DFT results

formula	symmetry	system	theory	remark	result
tetragonal Ti2NbAl5	I4/mmm, no. 139	-	PET-OMat-S (machine-learned potential)	without LO-TO splitting	highest zone-center phonon frequency 326 cm⁻¹
Hf6ZnSn2	P-62m	(10-10) surface, 13.2 Å film	hybrid DFT (HSE06)	-	computed band gap 0.00 eV